Within LDA, PdPtSi2 in P4mm is found to have a mean atomic volume of 13.9 Å³ per atom.